Computed values

compound & system & theory & force pulling the TiO back (at 110.07 fs) [eV/Å] & force pulling the TiO back (at 145.52 fs) [eV/Å] & force pulling the TiO back (at 192.21 fs) [eV/Å] \\
\hline
initially bare TiN(100), then modified (N replaced by 2 O: 1.4 per nm²) & recoil ejection of TiO from the surface, kick along the outward normal to the group TiO as a whole with ligands that it shared with its neighbours, which has 4 Ti-N and 4 O-Ti bonds to the surface and whose Ti lies 2.24 Å below the highest atom, 0.71 nm² cell at 0 K, one trajectory after a recoil of 12.45 eV & r2SCAN molecular dynamics & 0.85 & 0.63 & 0.40 \\